Simulation summary

Crystal  Space group  Case  Functional  Computed smallest valence-to-conduction band gap at the same k-point [eV]
Cs<sub>2</sub>RbI<sub>3</sub>  I4/mmm, #139  -  GW (G0W0@PBE)  6.066
PbHgZn<sub>6</sub>S<sub>8</sub>  P3m1, #156  using the CdHgZn<sub>6</sub>S<sub>8</sub> cell parameters  PBE+D3(BJ)  0.992
ordered MgS<sub>0.75</sub>Te<sub>0.25</sub>  Cm, #8  4 GPa  mBJ  3.333
YGaAl2O6  R32  -  HSE06@PBE  4.388